- monoclinic GeCl2Br2 (C2/c, monoclinic), at 4.5 GPa: HSE06+D3 computed energy gap 4.48 eV
- cubic MgErIr4 (F-43m, cubic): MACE-MPA-0 (machine-learned potential) volume 17.1 Å3/atom